DFT results

an intermediate of the gas-phase ligand exchange Ir(EtCp)(cod) + AlH3 → IrH(cod) + AlH2(EtCp), singlet, with both the old and the new bonds; cod: 1,5-cyclooctadiene by r²SCAN-D4//ωB97X-D3(BJ) (remark: not checked against measurements) => relative enthalpy ΔH at 298 K (isolated reactants taken as zero) -87.1 kJ mol⁻¹
intermediate complex in the ligand exchange HfF4 + BCl3 → HfClF3 + BCl2F in the gas phase, singlet, with both the reactant and the product bonds by ωB97M-V//ωB97X-D3(BJ) (remark: not checked against measurements) => relative enthalpy ΔH at 298 K (isolated reactants taken as zero) -54.2 kJ mol⁻¹
reactant-side complex (gas-phase ligand exchange, RuF5 + SiH3N(CH3)2 → Ru(N(CH3)2)F4 + SiH3F), on the quartet potential energy surface by PW6B95-D3(BJ)//ωB97X-D3(BJ) (remark: not checked against measurements) => relative enthalpy ΔH at 298 K (isolated reactants taken as zero) -216.6 kJ mol⁻¹
reactant-side complex on the gas-phase pathway from Si(OCH3)3(CH2CH2CH3) + cyclo[NHSiH2NHSiH2] to Si(OCH3)2(CH2CH2CH3)(NHSiH2NHSiH2OCH3), singlet; second reactant: a molecular model of a silazane ring of two Si; surface modeled: silicon nitride by PW6B95-D3(BJ)//ωB97X-D3(BJ) (remark: not checked against measurements; a structure keeps a stray imaginary mode) => relative enthalpy ΔH at 298 K (isolated reactants taken as zero) -29.0 kJ mol⁻¹
reactant complex of the gas-phase ligand exchange Co(tmeda)Cl2 + SiH2I2 → Co(tmeda)ClI + SiH2ClI, quartet; tmeda: tetramethylethylenediamine by PW6B95-D3(BJ)//ωB97X-D3(BJ) (remark: not checked against measurements) => relative enthalpy ΔH at 298 K (isolated reactants taken as zero) -30.0 kJ mol⁻¹
the reactant complex of the gas-phase protolysis Co(tmeda)Cl2 + (CH3)3CNH2 → Co((CH3)3CNH)(tmeda)Cl + HCl, quartet; tmeda: tetramethylethylenediamine by r²SCAN-D4//ωB97X-D3(BJ) (remark: not checked against measurements) => relative enthalpy ΔH at 298 K (isolated reactants taken as zero) -46.7 kJ mol⁻¹
product complex for the gas-phase ligand-exchange reaction HfF4 + Ga(CH3)3 → Hf(CH3)F3 + Ga(CH3)2F, 2S+1 = 1 by PW6B95-D3(BJ)//ωB97X-D3(BJ) (remark: not checked against measurements) => relative enthalpy ΔH at 298 K (isolated reactants taken as zero) -62.5 kJ mol⁻¹
the product complex of the gas-phase abstraction InF3 + GeH3 → InF2 + GeH3F, doublet by r²SCAN-D4//ωB97X-D3(BJ) (remark: not checked against measurements) => relative enthalpy ΔH at 298 K (isolated reactants taken as zero) -170.1 kJ mol⁻¹
the reactant complex of the gas-phase oxidative addition Rh(C2H4)(acac) + H2S → RhH(C2H4)(acac)(SH), singlet; acac: acetylacetonate by ωB97M-V//ωB97X-D3(BJ) (remark: not checked against measurements) => relative enthalpy ΔH at 298 K (isolated reactants taken as zero) -121.3 kJ mol⁻¹
product complex for the gas-phase ligand-exchange reaction WH2(O)F2 + BH3 → WH3(O)F + BH2F, 2S+1 = 1 by ωB97M-V//ωB97X-D3(BJ) (ωB97X-V for some structures) (remark: not checked against measurements) => relative enthalpy ΔH at 298 K (isolated reactants taken as zero) -117.2 kJ mol⁻¹
entrance-channel complex of the protolysis AlF3(g) + (CH3)3CNH2(g) → Al((CH3)3CNH)F2(g) + HF(g), 2S+1 = 1 by r²SCAN-D4//ωB97X-D3(BJ) (remark: not checked against measurements) => relative enthalpy ΔH at 298 K (isolated reactants taken as zero) -190.2 kJ mol⁻¹
the reactant complex of the gas-phase abstraction Ti(CH3)2Cp2 + CH3 → Ti(CH2)(CH3)Cp2 + CH4, doublet by PW6B95-D3(BJ)//ωB97X-D3(BJ) (remark: not checked against measurements) => relative enthalpy ΔH at 298 K (isolated reactants taken as zero) -6.5 kJ mol⁻¹